First-principles data

Formula & Case & Theory & Remark & Result \\
\hline
Nb-doped 2H-WSe₂ (P63/mmc) with 4.17% of W sites substituted (6.7×10²⁰ cm⁻³) & ordered uncharged dopants in a bulk layered crystal, r2SCAN+rVV10-optimized lattice of the undoped material, spin-orbit effects ignored & TASK on r2SCAN+rVV10 geometries & the same calculation in HSE06 missed its lab check & optical effective mass (undoped host with as many holes in rigid bands) 0.816 m_e; unscreened plasma energy (undoped host with as many holes in rigid bands) 1.07 eV \\
Si3Ge (P-4m2) with Sb on 3.12% of the Ge sites (3.8×10²⁰ cm⁻³) & ordered alloy, periodic array of neutral dopants, at the undoped r2SCAN lattice, no spin-orbit coupling & TASK on r2SCAN geometries & the same calculation in HSE06 missed its lab check & optical effective mass (undoped host with as many electrons in rigid bands) 0.433 m_e; unscreened plasma energy (undoped host with as many electrons in rigid bands) 1.10 eV \\